DFT results

CsTlK₂I₄ (P2/m, monoclinic)
functional: SevenNet-l3i5 (machine-learned potential)
K_0: 10 GPa

RhPt2Sn (P4/mmm)
functional: hybrid DFT (HSE06)
K_0: 231 GPa